Simulation summary

chlorinated α-Al₂O₃(0001) (5.1 terminal Cl/nm², 5.1 bridging OH/nm²), surface Al atom (bonded to 3 O and Cl, and to O of the adsorbate; 1.9 Å below the adsorbate-free surface's top heavy atom; one of 2 alike) beside the adsorbed product of the step O-H* + Ti(OiPr)4 → O-Ti(OiPr)3* + iPrOH, adsorbed at a surface density of 0.73 × 10¹⁴ per cm²
functional: r²SCAN ΔSCF on r²SCAN+rVV10 geometries
remark: its lab check passed, but had no case like this; its calibration, in a metal, may not carry over; the product may have lower forms
binding energy E_b of the aluminum 2p3/2 level with respect to the vacuum level of the surface without adsorbates (calibrated to one measured line): 81.61 eV